Ge1 Si3 Ti1 V1 (No. 5) was studied in PET-MAD-S 1.6 (machine-learned potential), where its lowest zone-center optical phonon frequency (negative if imaginary) equals 156.0 cm-1.
Pb3 S2 Se1 (No. 164) was studied in DFT-PBEsol, where its lowest zone-center optical phonon frequency (negative if imaginary) equals 45.40 cm-1.